Simulation summary

crystal; symmetry; case; theory; remark; result; experimental value
ScAl3O6; R3; -1.5% biaxial strain in the (0001) plane, other dimensions held; DFT (PBEsol); -; "hole effective mass (harmonic mean over directions) 2.829 m₀; total energy per atom referenced to zero strain 8.319 meV per atom; mean in-plane normal stress in the tension-positive convention -9.362 GPa"; -
Al2NP; P3m1; -0.5% biaxial strain in the (0001) plane; r2SCAN meta-GGA; -; calculated bandgap energy 0.00 eV; -
Al2BP3; P3m1; -; DFT (PBEsol); -; cell volume per atom 17.4 Å³ per atom; -
BiInSe2Te; R3m; -; PBE+D3(BJ); -; cell volume per atom 28.5 Å³ per atom; -
SbVTe4; -; 2D form, uniaxial strain of +3% in the sheet plane, transverse to the shortest primitive vector; DFT (PBE); -; net magnetization 0.19 μ_B/atom; -
thorium monosilicide (ThSi); P63/mmc; initially NiAs-type; r2SCAN+SOC; -; formation energy -0.44 eV/atom; ThSi (Pnma): formation enthalpy -126 kJ/mol (298 K)
perovskite Mn2SbFeO6; -; -; r2SCAN meta-GGA; -; calculated k-mesh bandgap (can be wider than the actual bandgap, values under 0.1 eV given as 0) 0.61 eV; -
K3Cu3As2; R-3m; +3% biaxial strain parallel to (0001); r2SCAN meta-GGA; -; "lattice parameter a 5.916 angstrom; lattice constant c 20.09 angstrom; density ρ 3.746 g/cm^3; average nearest-neighbor distance ⟨dNN⟩ 2.759 angstrom; shortest bond length from K to its first coordination sphere 3.320 angstrom; maximum distance from K to its first-shell neighbors 3.840 angstrom"; -
indium monoiodide (InI); -; 2D form; r2SCAN meta-GGA; -; conduction band minimum below the vacuum level 2.54 eV; -
ordered Ga0.5Al0.5P0.5Sb0.5; P3m1; -; PBE+D3; -; "Hill-averaged shear modulus GH 36.31 GPa; VRH Young's modulus 91.34 GPa; elastic stiffness constant C11 116.6 GPa; elastic stiffness constant C12 40.60 GPa; elastic stiffness constant C13 27.88 GPa"; -
InBSb2; Cm; -; PBEsol+SOC; doubtful; mean carrier speed at the Fermi energy 6.435 10⁵ m/s; -
HgGe4S5; I4/mmm; -; r2SCAN meta-GGA; -; near-Fermi-level density of states (DOS, window half-width ≈ 0.2 eV) 0.136 states/eV per atom; -
MgSn3O4; Cm; -; rev-vdW-DF2; -; calculated direct band gap 1.418 eV; -
InGa3Al2N6; P3m1; -; DFT (PBEsol); -; hole effective mass (harmonic mean over directions) 0.696 m₀; -
In4PAs3; P3m1; -; TPSS; doubtful: it includes the strain energy of another functional's geometry; formation energy -0.19 eV/atom; -
MoTe2; -; sheet; HSE06@PBE; -; ionization energy 4.97 eV; -